First-principles data

Task: estimate the r²SCAN+SOC result for NbSn [Cmcm].
Answer: DOS within ~0.4 eV of E_F 0.523 states/eV per atom

Task: estimate the DFT (PBEsol) result for Fe₃Ge₂Pb [P6/mmm].
Answer: DOS within ~0.4 eV of E_F 1.073 states/eV per atom, spin polarization near the Fermi level -50.70 % and highest spin magnetic moment among all atomic sites 1.244 Bohr magnetons

Task: estimate the DFT (PBEsol) result for Cd substituting for Ga (next to 6 Ga and 6 Ti) in Ti3TaGa2N2 [P3m1] (1 in 8).
Answer: DOS within ~0.4 eV of E_F 0.459 states/eV per atom

Q: What does DFT (PBEsol) give for a neutral Ge vacancy (next to 1 Ge and 4 Mn) in Ge₄La₂Mn₃Zn [P-4m2] (30-site supercell)?
A: The DOS within ~0.4 eV of E_F is 0.707 states/eV per atom, the spin polarization near the Fermi level is -26.92 %, the total magnetization of the cell is 24.67 Bohr magnetons and the highest spin magnetic moment among all atomic sites is 3.281 Bohr magnetons.